DFT results

Crystal  Symmetry  Case  Theory  Remark  Result
trigonal HfPd3Ga2  P-3m1  neutral gallium vacancy (VGa) (next to 6 Hf and 8 Pd), 36-atom supercell  HSE06 hybrid DFT  -  electronic density of states near the Fermi level (within about 0.4 eV) 0.349 states/eV per atom
monoclinic ordered Hf0.75Zr0.25O2  C2/m  substitutional titanium on the hafnium site (TiHf) (site 1 of 2), 1/12 substitution  DD-r²SCANH  -  computed widest DOS gap near the Fermi level EF 5.443 eV; computed energy of the lowest unoccupied state relative to the highest occupied state 5.443 eV
orthorhombic RhCo5Ni2  Pmmn  neutral nickel vacancy (VNi), 32-atom cell, chemical potentials of the pure elements  HSE06 hybrid DFT  doubtful: it includes the strain energy of another functional's geometry  formation energy 0.7 eV
MoRu2Ni  Imm2  -  HISS+SOC  -  computed energy band gap 0.0 eV
rhombohedral Co3Ag3Cu  R3m  -  PET-OMat-S (machine-learned potential)  without LO-TO splitting  highest optical phonon frequency at Γ 266 cm⁻¹
NbW3Mo2  P4/mmm  -  r²SCAN+D3(BJ)+SOC  -  electronic density of states near the Fermi level (within about 0.4 eV) 0.444 states/eV per atom
V5Au  P2/m  -  r2SCAN meta-GGA  -  cell parameter a 4.411 angstrom; unit-cell edge length b 3.068 angstrom; lattice constant c 6.515 angstrom; volumetric mass density 9.042 g/cm^3; mean nearest-neighbor separation 2.497 angstrom; mean interatomic distance between gold and its 14 nearest neighbouring atoms 2.829 angstrom
Zn2Sn2PBiSb2  C2  -  GGA-PBEsol  -  electronic density of states near the Fermi level (within about 0.4 eV) 0.077 states/eV per atom; formation energy referenced to the C2 phases of Zn2Sn2PSb3 and Zn2Sn2PBi3 -2.315 meV/atom
trigonal Au3In3BiSb2  P3m1  substitutional platinum on the gold site (PtAu) (next to 4 In and 4 Sb), 1/12 substitution  GGA-PBEsol  doubtful  electronic density of states near the Fermi level (within about 0.4 eV) 0.426 states/eV per atom
monoclinic ordered Sr0.5Ca0.5I2  P2/m  2D sheet, 2-layer stack  rVV10  -  electron affinity χ 3.1 eV
monoclinic CsHPtF6  C2  neutral fluorine vacancy (VF) (site 3 of 3), 36-atom supercell  r2SCAN meta-GGA  -  total spin moment per cell 1 μ_B; largest local spin magnetic moment μ_spin 0.567 μ_B
monoclinic Rb2CoI4  P2_1/m  neutral iodine vacancy (VI) (site 1 of 3), 28-atom supercell  DD-RSH-CAM  -  computed energy of the lowest unoccupied state relative to the highest occupied state 4.050 eV; total spin moment per cell 11 μ_B; largest local spin magnetic moment μ_spin 2.782 μ_B
monoclinic Gd6AsO8  Cm  closely spaced dopants  HSE12s  doubtful: it includes the strain energy of another functional's geometry  energy of the pair relative to the two isolated defects -8.178 eV
(010) orthorhombic LaCuO3 surface  Ama2  t_film = 6.3 Å  PBEsol+DMFT  -  computed energy band gap 1.5 eV
chalcopyrite CuInS2  -  substitutional arsenic on the copper site (AsCu), 1/8 substitution  r2SCAN meta-GGA  -  cell parameter a 5.527 angstrom; lattice constant c 11.39 angstrom; mean distance between the dopant and its 4 nearest neighbours 2.601 angstrom; per-atom volume change ΔV/V0 2.407 %
NiTiO3  R3c  N substituting for O, 1 in 24  r²SCAN+rVV10  not the ground state; doubtful: it includes the strain energy of another functional's geometry  ΔE_sub 4.2 eV
tetragonal ordered MgS0.2Te0.8  I-4m2  -  HSEsol  -  computed minimum direct energy gap 2.914 eV
antifluorite Mg2Ge  -  substitutional zirconium on the magnesium site (ZrMg), 1/16 substitution  AM05  doubtful: the moment doesn't fit the electron count, so bands are partly filled on this k-mesh  total spin moment per cell 1.414 μ_B; largest local spin magnetic moment μ_spin 0.353 μ_B
orthorhombic MgFeAlO4  Imma  neutral aluminum-on-magnesium antisite (AlMg), 28-atom cell, chemical potentials of the pure elements  r2SCAN meta-GGA  -  formation energy -1.0 eV
Rb2AgFeF6  Fm-3m  Hg substituting for Ag, 1 in 4  PBEsol+DMFT  not the ground state  largest local d moment surviving at long times in the paramagnet 4.827 μ_B; max. d-shell μ_inst 4.844 μ_B
tetragonal Sr2AlNbO6  I4/m  neutral aluminum vacancy (VAl), 40-atom supercell  DD-r²SCANH  -  computed widest DOS gap near the Fermi level EF 3.080 eV; computed energy of the lowest unoccupied state relative to the highest occupied state 0.000 eV; largest local spin magnetic moment μ_spin 0.474 μ_B
tetragonal TaPd9Ga2  P4/mmm  neutral palladium vacancy (VPd) (site 4 of 4), 48-atom supercell  HSE06 hybrid DFT  doubtful: the cells may differ in a second way, such as a distortion that only some of them made, so their differences needn't come from the stated change  electronic density of states near the Fermi level (within about 0.4 eV) 0.213 states/eV per atom
rhombohedral Sb4Te2S  R-3m  neutral antimony-on-tellurium antisite (SbTe), 28-atom cell, chemical potentials of the pure elements  r²SCAN+D4  doubtful: it includes the strain energy of another functional's geometry  formation energy 0.4 eV
tetragonal YNpH4  P4/mmm  -  vdW-DF2  -  net magnetization 0.7 Bohr magnetons per atom